Computed values

| compound | system | functional | remark | result |
|---|---|---|---|---|
| clean Cu(111) surface | reaction Et2S → C4H9S* + H* (by C-H scission; Et2S = diethyl sulfide), 0.88 nm² surface unit cell | r²SCAN+rVV10 | - | C–H separation at the saddle point for the bond that breaks 1.67 angstrom; lower limit of the transition-state imaginary frequency 970 1/cm; ΔE_ZPE of the transition state with respect to the isolated reactants -0.21 eV |
| clean W(110) surface | reaction Ru(acac)2(CO)2 → C12H13O6Ru* + H* (by C-H scission; Ru(acac)2(CO)2 = bis(acetylacetonato)dicarbonylruthenium), 1.48 nm² surface unit cell | r²SCAN+rVV10 | - | C–H separation at the saddle point for the bond that breaks 1.43 angstrom; lower limit of the transition-state imaginary frequency 1041 1/cm |
| clean Mo(110) surface | reaction Ru(C6H6)(chd) → C12H13Ru* + H* (by C-H scission; Ru(C6H6)(chd) = (benzene)(1,3-cyclohexadiene)ruthenium), 1.12 nm² surface unit cell | r²SCAN+rVV10 | - | C–H separation at the saddle point for the bond that breaks 1.53 angstrom; lower limit of the transition-state imaginary frequency 888 1/cm |
| clean Ru(0001) surface | reaction phenol → C6H5O* + H* (by C-H scission), 1.01 nm² surface unit cell | r²SCAN+rVV10 | - | C–H separation at the saddle point for the bond that breaks 1.67 angstrom; lower limit of the transition-state imaginary frequency 890 1/cm |
| clean (100) surface of TiN | reaction benzaldehyde → C7H5O* + H* (by C-H scission, on the surface's metal atoms), 1.16 nm² surface unit cell | r²SCAN+rVV10 | - | C–H separation at the saddle point for the bond that breaks 2.08 angstrom; lower limit of the transition-state imaginary frequency 119 1/cm; ΔE_ZPE of the transition state with respect to the isolated reactants -0.16 eV |
| H/GaN(0001) | reaction Al(CH3)3(g) + H* → Al(CH3)2* + CH4(g) (exchange with a surface group; the molecule's C atom bonds to the surface group's H atom, and the rest of the molecule stays on the surface) at a surface Ga atom, 75% H coverage of the top-layer atoms, lateral cell area 1.05 nm² | r²SCAN+rVV10 | other bonds change too | transition-state interatomic distance of the C–H bond made in the reaction 1.58 angstrom; transition-state interatomic distance of the Al–C bond broken in the reaction 2.11 angstrom; transition-state interatomic distance of the Ga–H bond broken in the reaction 2.01 angstrom; lower bound on the TS imaginary frequency 1161 1/cm |
| bare Ir(111) | reaction Me* → CH2* + H* (ligand's decomposition on a metal; following CH4 → Me* + H), 1.02 nm² cell | r²SCAN+rVV10 | - | transition-state interatomic distance of the C–H bond broken in the reaction 1.52 angstrom; lower bound on the TS imaginary frequency 735 1/cm |